{"compound": "antipolar orthorhombic (Pbca) Hf0.5Zr0.5O2 with Al on 12.5% of the cation sites and F on 6.25% of the anion sites", "system": "stress-free, one quasi-random Hf14Zr14Al4O60F4 cell", "method": "r2SCAN+rVV10", "effective coordination of Al atoms": 4.9, "average first-shell bond length of Al [Å]": 1.904, "effective coordination of Hf atoms": 6.7, "average first-shell bond length of Hf [Å]": 2.126, "effective coordination of Zr atoms": 6.8, "average first-shell bond length of Zr [Å]": 2.137}
{"compound": "gaseous Pt(CO)3(NH3)", "method": "PBE0-D3(BJ)", "d_Pt-C (central atom-ligand bond) [Å]": 1.914, "d_Pt-N (central atom-ligand bond) [Å]": 2.488, "IAO atomic charge at the Pt centre [e]": 0.67, "net Bader charge on the Pt center [e]": 0.32}
{"compound": "hydroxylated MgO(111), with 13.1 bridging OH per nm²", "system": "reaction O-H* + InMe3 → O-InMe2* + CH4 (first ligand exchange), 0.91 nm² cell", "method": "r2SCAN+rVV10", "saddle-point distance R(H···C) of the bond formed in the reaction [Å]": 1.51, "saddle-point distance R(In···O) of the bond formed in the reaction [Å]": 2.34, "saddle-point distance R(O···H) of the bond broken in the reaction [Å]": 1.18, "saddle-point distance R(In···C) of the bond broken in the reaction [Å]": 2.59, "lower bound on the imaginary frequency of the transition state [1/cm]": 1081}
{"compound": "P42/nmc tetragonal Hf₀.₅Zr₀.₅O₂, Sr on 3.12% of cation sites, compensating O vacancies on 1.56% of O sites", "system": "coherent with the (001) plane of the polar phase at 0% biaxial strain, in its own most stable orientation, one SQS supercell (Zr₁₆Hf₁₅SrO₆₃)", "method": "r2SCAN+rVV10", "remark": "not checked against measurements; the tetragonal cell is distorted, and is tetragonal only on average", "shortest edge length of the pseudo-cubic unit cell [Å]": 5.046, "intermediate axis length of the pseudocubic unit cell [Å]": 5.097, "maximum pseudocubic lattice parameter [Å]": 5.262}
{"compound": "amorphous In-Zn mixed oxide with a molar In-to-Zn ratio of 1:3", "system": "O atom (neighbours Zn at 1.90 Å (which has 3 O), Zn at 1.93 Å (4 O), Zn at 2.01 Å (4 O), In at 2.16 Å (6 O); 3.43 Å from the defect) at an O vacancy (charge +1; the missing O was bonded to 1 In and 3 Zn; nearest metals Zn at 2.0 Å, Zn at 2.2 Å, In at 2.4 Å, Zn at 2.8 Å and Zn at 3.4 Å)", "method": "HSE06 on r2SCAN geometries", "remark": "not checked against measurements; a learned potential made the glass; it may ionize in a larger cell; this form is never the stable one in HSE06", "oxygen-17 isotropic hyperfine coupling (HFC) [MHz]": -49.2, "¹⁷O hyperfine coupling Axx (smallest-magnitude principal value) [MHz]": -39.8, "principal ¹⁷O hyperfine coupling constant of intermediate magnitude [MHz]": -40.1, "¹⁷O hyperfine tensor eigenvalue of greatest magnitude [MHz]": -67.6}
{"compound": "orthorhombic Pca2_1 ZrO₂ doped with Si on 6.25% of the cation sites, with uncompensated vacancies on 1.56% of the O sites", "system": "unstressed, disorder represented by a single Zr₃₀Si₂O₆₃ quasirandom cell", "method": "r2SCAN meta-GGA", "remark": "not checked against measurements", "direction-averaged clamped-strain static permittivity": 25.8, "one third of the trace of the optical dielectric tensor": 5.10, "static k value along the long a-axis at fixed strain": 20.2, "low-frequency dielectric constant along [010], clamped cell": 28.2, "static relative permittivity εr along the polar c-axis at constant strain": 29.1}
{"compound": "InGaZnO₄ (amorphous, bare surface)", "system": "surface Ga atom (bonded to 3 O, and to Cl of the adsorbate; 1.2 Å below the adsorbate-free surface's top heavy atom) beside intact adsorbed TaCl5, surface concentration Γ = 0.86 nm⁻²", "method": "PBEsol ΔSCF on r2SCAN+rVV10 geometries", "remark": "its lab check passed, but had no case like this; one small patch, and a learned potential made the glass; partly dissociated, with a bond stretched by over 18%; its calibration, in a metal, may not carry over; a bond of the surface opens", "EB(Ga 2p3/2) (adsorbate-free surface E_vac = 0, calibrated to one experimental line) [eV]": 1123.70}
{"compound": "single F-for-O substitution in an amorphous oxide with cation composition In:Ga:Zn = 4:2:3", "system": "O site originally coordinated by Ga (1.83 Å), Zn (2.03 Å) and In (2.18 Å)", "method": "HSE06 (relaxed in HSE06)", "remark": "a learned potential made the glass; not checked against measurements; one site in one model", "incorporation energy of ½F₂ into the O vacancy (initial charge 0, final charge +1, Fermi energy at the CBM, negative if exothermic) [eV]": -4.91}
{"compound": "surface dissociation step SiHCH₂CHCH₂* + * → SiCH₂CHCH₂* + H* on Ni/Si-terminated NiSi(111)", "method": "harmonic transition-state theory on r2SCAN+rVV10//rev-vdW-DF2", "remark": "the same calculation in rev-vdW-DF2 missed its lab check on barriers; the surface itself rearranges; the saddle is mainly another motion than the bond's breaking", "log10(k1/s⁻¹), forward step, T = 200 °C": 5.9, "log10(k1/s⁻¹), forward step, T = 300 °C": 7.1, "log10(k1/s⁻¹), forward step, T = 400 °C": 8.0}
{"compound": "hydroxylated hexagonal La₂O₃(0001) at a coverage of 10.0 OH per nm²", "system": "reaction O-H* + MoO2Cl2 → O-MoO2Cl* + HCl (first ligand exchange), surface cell area 1.20 nm²", "method": "RPBE//r2SCAN+rVV10", "remark": "not checked against measurements; a more strongly bound state lies off this path; other bonds change too", "ΔE_ads before reaction (negative if bound) [eV]": -1.17}
{"compound": "Na interstitial in a-Ta₅₀Si₂₀N₃₀", "system": "largest-void insertion with ionic relaxation, mean of the per-site values", "method": "RPBE on r2SCAN geometries", "remark": "not checked against measurements; a learned potential made the glass", "solution energy referenced to bulk Na [eV]": 1.25}
{"compound": "vacancy-compensated Sr-doped Pca2₁ Hf₀.₅Zr₀.₅O₂, Sr on 9.38% of cation sites and vacancies on 4.69% of O sites", "system": "unstressed, disorder represented by a single Zr₁₅Hf₁₄Sr₃O₆₁ quasirandom cell", "method": "DFT (PBEsol)", "remark": "not checked against measurements", "one third of the trace of the optical dielectric tensor": 5.09}
{"compound": "epsilon-ZrH2", "space_group": "I4/mmm", "system": "r2SCAN structure", "method": "HSE06 hybrid DFT", "a-axis ρ₀λ figure of merit in the constant-mean-free-path approximation [×10⁻¹⁶ Ω m²]": 20.0, "resistivity–mean free path product for transport along c, constant-λ approximation [×10⁻¹⁶ Ω m²]": 18.4, "ρλ (constant λ, from direction-averaged σ) [×10⁻¹⁶ Ω m²]": 19.4}
{"compound": "one Ti atom on substrate-free monolayer 1H-MoTe₂ with one vacant Mo site", "method": "r2SCAN+rVV10", "remark": "this method missed its lab check", "binding strength at the deepest site, measured from the isolated atom (positive if bound) [eV]": 9.38, "adsorption energy at the most stable site relative to bulk Ti, negative if more stable than the bulk [eV]": -4.50, "relative energy of the deepest site (zero: adatom on pristine sheet) [eV]": -7.56}
{"compound": "reaction Cu(hfac)* → Cu* + hfac* on Al-terminated θ-CuAl2(001)", "system": "hfac: hexafluoroacetylacetonate", "method": "rev-vdW-DF2", "remark": "the surface itself rearranges; an earlier saddle may be higher", "copper-fluorine distance in the activated complex (bond being broken) [Å]": 2.71, "ν‡ (magnitude of the imaginary frequency, fixed slab) [1/cm]": 37, "transition-state net Bader charge of the adsorbate [e]": -4.61, "ZPE difference between transition state and initial state [eV]": -0.03}
{"compound": "gas-phase dissociative electron attachment e⁻ + Htfac → CF3C(OH)CHC(O)CH2 + H⁻", "system": "parent molecule: trifluoroacetylacetone (enol)", "method": "PBE0-D3(BJ)//ωB97X-D3(BJ)", "remark": "not checked against measurements", "thermochemical threshold at 0 K [eV]": 3.34}